r2SCAN meta-GGA gives H interstitial in amorphous In-Ga-O (In:Ga = 3:1) (-1 charge state, H–In bond lengths 1.82 Å and 1.91 Å, shortest H···O distance 2.29 Å) (remark: a learned potential made the glass; this method's wavenumbers just missed their lab check) a highest harmonic wavenumber of H of 1590 cm-1 and a net Bader charge of H of -0.40 e.
scalar-relativistic ωB97M-V predicts that the isolated neutral Sr–Tc diatomic system (lowest state found, head-on (180° c.m. scattering), c.m. energies) (remark: not checked against measurements) has a classical turning point at 1 eV of 2.048 Å, a classical turning point at 3 eV of 1.858 Å, a classical turning point at 10 eV of 1.627 Å, a classical turning point at 30 eV of 1.405 Å, a classical turning point at 100 eV of 1.143 Å and a classical turning point at 300 eV of 0.907 Å.
ωB97X-D3(BJ) predicts that gaseous TiCp(OH)2 (name: (cyclopentadienyl)dihydroxotitanium) has a shortest centre–ligand Ti–C bond distance of 2.347 Å, a longest Ti–C distance from the central atom to a ligand of 2.374 Å, a distance from central Ti to ligand O of 1.824 Å, a min ∠(Cp–Ti–O) of 122 degrees, a largest cyclopentadienyl–Ti–O angle of 124 degrees and an angle O-Ti-O of 114 degrees.
HSE06 on r2SCAN geometries gives an O atom (bonded to 2 In and 1 Ga at 1.92 to 2.12 Å) in amorphous 2:2:1 indium-gallium-zinc oxide (no defects, quench #4) (remark: such values missed their lab check; a learned potential made the glass) a ¹⁷O C_Q of 3.74 MHz.
ωB97X-D3(BJ) gives the initial complex formed between MoO2Br2 and N2H4 in the gas phase before protolytic cleavage to MoO2(NH2NH)Br and HBr (multiplicity = 1) a Mo–Br separation for the bond that undergoes scission in the reaction of 2.49 Å, a Mayer bond index of the Mo-Br bond that the reaction cleaves of 0.92, a H–N separation for the bond that undergoes scission in the reaction of 1.02 Å, a Mayer bond index of the H-N bond that the reaction cleaves of 0.95, a r_Mo–N (bond formed during the reaction) of 2.26 Å and a Mayer bond index of the Mo-N bond that the reaction creates of 0.53.
r2SCAN+rVV10 predicts that the reaction HCl(g) → Cl(surface) + 1/2 H2(g) on molybdenum (100) surface, bare before adsorption, with 5.1 × 10¹⁴ Cl atoms/cm² adsorbed (cell area 0.79 nm²) (remark: this method missed its lab check; a rebuilt layer, which a real surface needn't reach; r2SCAN+rVV10's magnetism here may be an artefact) has a mean energy change of the reaction on going from zero to this coverage of -2.51 eV.
HSE06 on r2SCAN+rVV10 geometries predicts that GaN (wurtzite), Sc content 8.33% of cation sites (uniform switching path through layered-hexagonal, (0001) film, ε_biax = -3%, one quasirandom Ga44Sc4N48 cell) has a calculated band gap (at the transition state) of 3.0 eV.
PBE0-D3(BJ) gives the gas-phase reaction InMe2Cl + NH3 → InMeCl(NH2) + CH4 an absolute value of the TS imaginary frequency of 1548 cm-1, a TS N-H bond distance (cleaving bond) of 1.346 Å, a TS In-C bond distance (cleaving bond) of 2.439 Å, a dTS(C-H), forming bond of 1.407 Å and a dTS(In-N), forming bond of 2.166 Å.
LAK on r2SCAN geometries gives an In atom (bonded to 5 O; 2.76 Å from the defect) at interstitial H (charge -1; as a hydroxyl; nearest metals Zn at 2.3 Å, Zn at 2.5 Å, In at 2.8 Å, In at 2.8 Å and Zn at 2.9 Å) in amorphous 3:1:2 indium-gallium-zinc oxide (remark: such values missed their lab check, which had only other elements; a learned potential made the glass; it may ionize in a larger cell; metals trap two of the electrons, and in HSE06 such forms are almost never as stable as charge +1) an indium-115 quadrupolar coupling C_Q of 179 MHz.
r2SCAN meta-GGA predicts that the Σ9 (221)[1-10] symmetric tilt CSL boundary in a bicrystal of CsCl-type NiAl with nitrogen in interstitial boundary sites (solute concentration per unit boundary area: 4.06 nm⁻²) (remark: a lower structure may exist) has a d_min(N-Al) of 1.95 Å, a d_min(N-Ni) of 1.95 Å, a Bader charge of the N solute of -2.51 e and a Δδn (normal expansion, relative to clean GB) of 0.19 Å.
GGA-PBEsol predicts that monoclinic (P21/c) HfO2 where La and Sc occupy 3.12% and 3.12% of the cation sites and compensating vacancies occupy 1.56% of the O sites (unstressed, disorder represented by a single Hf30LaScO63 quasirandom cell) has a mean static dielectric constant at fixed strain of 18.7, a lowest eigenvalue of the clamped static dielectric tensor of 15.7, an intermediate principal value of the clamped static dielectric tensor of 19.5 and a highest principal static relative permittivity at constant strain of 20.8.
r2SCAN on HSE06 geometries predicts that Fe_i in alpha-Al2O3 [R-3c, No. 167] (charge +3, spin 1/2, about Ci symmetry, nucleus: O with 1 Fe at 1.89 Å and 4 Al at 1.90 to 2.14 Å, 1.89 Å from the atom with the most spin, mean of 2 alike) (remark: in a test radical the isotropic part was over 25% off the all-electron value) has an isotropic hyperfine parameter a for ¹⁷O of -1.91 MHz and an anisotropic ¹⁷O hyperfine coupling constant b (A∥ = a + 2b) of -2.77 MHz.
ωB97M-V/SMD//B3LYP-D4 with 12 explicit outer waters predicts that Co(C10H12N2O8)(H2O)²⁻ (aq) (capped trigonal prismatic, quartet, ligand bound by 2 amine N and 4 carboxyl O; ligand, in any protonation state: ethylenediaminetetraacetate) has a total outer-water charge (IAO) of -0.63 e.
RPBE-D3//r2SCAN+rVV10 gives Ru(EtCp)2 adsorbed on hydroxylated wurtzite ZnO(10-10), with 3.0 terminal OH, 3.0 bridging OH and 3.0 H2O per nm² (associative (non-dissociative) adsorption at 0.75 nm⁻²) (remark: not checked against measurements) a ΔE_ads (negative means binding) of -0.89 eV.
PBEsol ΔSCF on r2SCAN+rVV10 geometries gives an F atom (bonded to Si, and to Ru of the surface) of intact adsorbed SiF4 on bare RuAl(110) (coverage 1.00 per nm²) (remark: its lab check passed, but had no case like this; partly dissociated, with a bond stretched by over 18%; at best metastable, as a reacted form is lower) a BE(F 1s) relative to the Fermi edge with single-line experimental calibration of 685.34 eV.
ωB97M-V//ωB97X-D3(BJ) predicts that gaseous AlCl2(OPh) (name: dichloro(phenoxo)aluminium) has an Al(3s) character of the attached electron's orbital at the anion's equilibrium geometry of 36 %, an Al(3p) character of the attached electron's orbital at the anion's equilibrium geometry of 35 %, a Cl(3p) character of the attached electron's orbital at the anion's equilibrium geometry of 17 %, an added-electron orbital character not attributable to occupied free-atom shells (geometry-optimized anion) of 7 % and an excess-electron orbital RMS radius (optimised anion) of 1.9 Å.
r2SCAN+rVV10 predicts that the etch step (*Si)(*SiH)2SiH + HF(g) + H2O(g) → (*Si)(*SiH)SiHF + *SiH2 + H2O(g) (HF breaking the Si-Si chain bond, with H2O as the proton's relay) on slab of Si(110) whose top-layer atoms are each capped with one H (in-plane cell area of 1.25 nm²) (remark: its k-points omit Γ, so the gap may be too wide) has a bottom of the slab's unoccupied states relative to vacuum at the end of the step, with any evolved gas removed of -3.37 eV.
r2SCAN + dilute-defect thermodynamics predicts that Pd_Al in AlPd [P213, No. 198] (remark: not checked against measurements) has an effective defect formation energy in the stoichiometric compound at low temperature of 1.58 eV.
HSE06 hybrid DFT predicts that a vanadium dopant on a Si site in β-N4Si3 [P63/m, No. 176] (minimum-energy configuration at every charge state) (remark: the supercell may bias an open shell's anisotropy; not checked against measurements) has a min eig(Pij), elastic dipole tensor, q = -1, EF − E_VBM = 0 (positive for expansion) of 8.6 eV, an intermediate principal double-force moment of the defect (elastic dipole, positive = expansive), charge -1, Fermi level at the top of the valence band of 15.2 eV and a most positive principal value of the elastic dipole tensor for charge state -1, Fermi level pinned at the VBM (positive for an expansive defect) of 17.4 eV.
RPA@r2SCAN on r2SCAN+rVV10 geometries gives the polar o-phase of ZrO2 (Pca2₁) (epitaxial constraint: polar phase (001), biaxial strain -1%, orientation chosen by lowest energy for this phase) (remark: not checked against measurements) an energy referenced to the polar Pca21 film of 0.0 meV per formula unit.
ωB97X-D3(BJ) predicts that gaseous CBr⁺ (singlet, cation of: bromomethylidyne radical) has a C–Br separation of 1.686 Å.
RPBE gives a Si•(O₂Si) dangling bond near the Si(111)/SiO2 boundary (1.4 Å into the amorphous SiO2 from interface 1, total charge 0, reaction: Si• + NH3 → Si-NH2 + H) (remark: one path at one site in one model; the released atom ends up bonded, not free; an end point may not be fully relaxed; the path dips below its end; not checked against measurements) a reaction energy ΔEr (EFS − EIS) of -0.73 eV.
B3LYP-D4/C-PCM gives the wet-etch reaction in which liquid water breaks the Si-Si bond of silicon modeled as a Si(SiH3)2(OH)-SiH3 cluster (no further explicit waters, etchant at 1 mol/L, direct path with no adduct) (remark: this method missed its lab check) a Gibbs free energy increase at 25 °C between the two points that define the ωB97M-V barrier of 162.6 kJ/mol.
PBE0-D3(BJ)//ωB97X-D3(BJ) predicts that the gas-phase dissociative ionization e⁻ + WO2(NH2) → WO2 + NH2⁺ + 2 e⁻ (remark: not checked against measurements) has a thermochemical threshold at 0 K of 15.75 eV.
HSE06 hybrid DFT gives N_O in cubic O3Y2 (charge 0, spin 1/2, about C1 symmetry, nucleus: O with 4 Y at 2.26 to 2.32 Å, 2.94 Å from the atom with the most spin) an integrated p spin density inside the atomic PAW sphere of 0.015 electrons.
PBE0-D3(BJ)//ωB97X-D3(BJ) predicts that the bimolecular gas-phase exchange WF6 + SiH(CH3)3 → WHF5 + SiF(CH3)3 (remark: not checked against measurements; part of the path wasn't followed, so the barrier may be higher) has an activation enthalpy at 298 K relative to the separated reactants on the singlet surface of 79.0 kJ/mol.
r2SCAN meta-GGA predicts that K on Bi's site in Aurivillius-phase SrBi2Ta2O9 [Cmc21] (remark: this charge state isn't settled) has a shortest K–O bond length, q = -2 of 2.63 Å and a K off-site displacement, q = -2 of 0.52 Å.
GGA-PBEsol predicts that Ir_3 cluster on the bare TiN(111) surface with Ti as the outermost layer (lowest total energy among the structures sampled, no cluster-surface reaction) (remark: the same calculation in r2SCAN+rVV10 missed its lab check; includes a change of the slab's own moment; the program warned about an electronic state; the slab's magnetism may be an artefact) has an energy per atom to break the cluster up completely into isolated adatoms on the surface of 0.04 eV and a ΔE for detaching one adatom to infinite separation on the surface of 0.18 eV.
transition-state theory on ωB97M-V//r2SCAN+rVV10 predicts that the reaction N-H* + Hf(NO3)4 → N-Hf(NO3)3* + HNO3 on AlN(0001), with NH2 on three in four of the top Al atoms and NH3 on the rest (1.00 nm² cell, gas at 10 Pa) (remark: r2SCAN+rVV10 missed its lab check on sticking probabilities; a higher saddle may lie on the way; an upper limit; the adsorbed molecule has a nearly broken bond; the polar slab has an unscreened field) has a log10 of the site-normalized net reaction rate in s⁻¹ at 150 °C, with competing channels neglected of -16.1, a log10 of the site-normalized net reaction rate in s⁻¹ at 250 °C, with competing channels neglected of -13.5, a log10 of the site-normalized net reaction rate in s⁻¹ at 350 °C, with competing channels neglected of -11.7 and a log10 of the site-normalized net reaction rate in s⁻¹ at 450 °C, with competing channels neglected of -10.4.
B2GP-PLYP-D3(BJ)//ωB97X-D3(BJ) predicts that the gas-phase dissociation CHCl=CHCl → CHClCCl + H (parent molecule: (Z)-1,2-dichloroethylene) (remark: not checked against measurements) has a BDE(0 K) of 4.60 eV.
ωB97M-V//ωB97X-D3(BJ) gives the gas-phase ion-pair formation e⁻ + InMe(NEtMe) → In(NEtMe)⁺ + CH3⁻ + e⁻ (remark: not checked against measurements) a thermochemical threshold at 0 K of 7.57 eV.
transition-state theory on r2SCAN+rVV10 (no better than guessing on published processes) predicts that the initial uptake of bis(ethylcyclopentadienyl)ruthenium after the inhibitor butylphosphonic acid (100 Pa; a layer with a one-molecule gap in each cell wherever it stays, which leaves SiOCH with none) on pristine Mo(110) against a methylated amorphous SiO2 model of SiOCH bearing 2.8 Si-CH3 and 1.4 OH groups per nm² (precursor partial pressure 10 Pa) (remark: this method missed its lab check on sticking probabilities; first steps on ideal surfaces, not a film's selectivity; one patch of a glass that a learned potential made; the slab may have a lower form; this approach missed its lab check on selectivity; uptake on Mo(110) may be too low; uptake on SiOCH may be too high) has a log10 uptake rate on Mo(110) minus log10 uptake rate on SiOCH at 250 °C of -19.3 and a log10 uptake rate on Mo(110) minus log10 uptake rate on SiOCH at 350 °C of -17.1.